When a Cs₂OsO₂Cl₄(100) slab (I4/mmm, no. 139) (7.2-Å-thick slab) is calculated with HISS, the electron affinity is 3.46 eV.
When an Ag₂CdSiSSe₃(010) slab (Cm, no. 8) (4.1-Å-thick slab) is calculated with r2SCAN+D3(BJ)-ATM, the electron affinity is 3.42 eV.
We ran PBEsol on a MgZn₂O₃(010) slab (Cc, no. 9) (9.6-Å-thick slab) and found that its electron affinity is 3.90 eV.
We ran r2SCAN+rVV10 on a lead sesquioxide(001) slab (Pnma, no. 62) (8.8-Å-thick slab) and found that its electron affinity is 4.22 eV.
When a NiGeO₃(0001) slab (R-3, no. 148) (18.2-Å-thick slab) is calculated with r²SCAN, the electron affinity is 3.47 eV.
When the (110) surface of La2AgP2O (C2/m) (4.0 Å film) is calculated with HISS+SOC, the electron affinity is 1.89 eV.
We ran HSE06 on a Sr₃SSe₂(010) slab (Immm, no. 71) (6.1-Å-thick slab) and found that its electron affinity is 1.61 eV.
We ran sX-LDA on a (11-20)-oriented slab of ZnAlPS (thickness ≈ 13 Å, indices referred to the ordered cell) and found that its electron affinity is 4.17 eV.
We ran r2SCAN+D3(BJ) on the (110) surface of NaAuC2 (P4/mmm) (5.3 Å film) and found that its electron affinity is 3.47 eV.
We ran HSEsol on a PbSn₅Te₆(010) slab (C2/m, no. 12) (13.4-Å-thick slab) and found that its electron affinity is 4.04 eV.
We ran vdW-DF-cx on an ultrathin sheet of InSbSe₃ (P3m1, no. 156) (3-layer slab) (remark: doubtful) and found that its electron affinity is 4.56 eV.
We ran LDA on a PtSe(101) slab (P4₂/m, no. 84) (9.6-Å-thick slab) and found that its electron affinity is 5.33 eV.
When the (101) surface of PtTe (P42/mmc) (10.2 Å film) is calculated with HISS, the electron affinity is 4.76 eV.
When an ultrathin sheet of WMo₂Se₃Te₃ (Cm, no. 8) (2-layer slab) is calculated with r2SCAN+D3(BJ) (remark: doubtful), the electron affinity is 3.65 eV.
We ran PBEsol+D3(BJ) on a BeZnTe₂(010) slab (Cm, no. 8) (4.1-Å-thick slab) and found that its electron affinity is 2.71 eV.
We ran PBEsol on a Ba₂MgSeO₆(110) slab (Fm-3m, no. 225) (5.6-Å-thick slab) and found that its electron affinity is 4.07 eV.
We ran HISS on the (11-20) surface of CsLaSTe (R3m) (11.2 Å film) and found that its electron affinity is 1.96 eV.
We ran HSE12s on the (100) surface of Ba2YO3F (P4/nmm) (6.5 Å film) and found that its electron affinity is 1.07 eV.
When a Cs₂TlRuF₆(110) slab (Fm-3m, no. 225) (13.0-Å-thick slab) is calculated with HSE06, the electron affinity is 2.85 eV.
We ran r²SCAN on an ordered PbSe₀.₅Te₀.₅(100) slab (I4₁/amd, no. 141) (15.7-Å-thick slab) and found that its electron affinity is 3.73 eV.
When an Y₂Ge₃N₄O₃(100) slab (P-42₁m, no. 113) (11.7-Å-thick slab) is calculated with LDA, the electron affinity is 3.57 eV.
We ran PBEsol on the (010) surface of Pb5S3Te2 (R-3m) (4.3 Å film) and found that its electron affinity is 3.30 eV.
We ran r²SCAN on the (001) surface of Mg2NF (I41/amd) (7.5 Å film) and found that its electron affinity is 1.87 eV.
We ran PBEsol on a Ba₄SbTe₂Br(100) slab (I4/mmm, no. 139) (13.8-Å-thick slab) and found that its electron affinity is 2.70 eV.
When an ordered Cd₀.₅Zn₀.₅O(010) slab (Cmc2₁, no. 36) (12.6-Å-thick slab) is calculated with HSE06, the electron affinity is 4.77 eV.
We ran r²SCAN on the (100) surface of LiAg3Cl4 (I-42m) (11.6 Å film) and found that its electron affinity is 5.11 eV.
We ran PBEsol on a (110) film of Fr2Se (about 15 Å thick) and found that its electron affinity is 1.94 eV.
We ran PBEsol on a CdZn₃S₃Te(010) slab (Cm, no. 8) (4.0-Å-thick slab) and found that its electron affinity is 3.22 eV.
We ran HSE03 on a sheet of GeSb2Se4 (R3m) (1 layer) (remark: doubtful) and found that its electron affinity is 5.47 eV.
We ran HSE03+SOC on a RbSr₂TaO₅(010) slab (Immm, no. 71) (9.4-Å-thick slab) and found that its electron affinity is 3.21 eV.
We ran HISS on a NaGeBiTe₃(11-20) slab (P3m1, no. 156) (6.5-Å-thick slab) and found that its electron affinity is 4.03 eV.
We ran MS1 on the (100) surface of PbTe2 (I4/mcm) (13.8 Å film) and found that its electron affinity is 4.58 eV.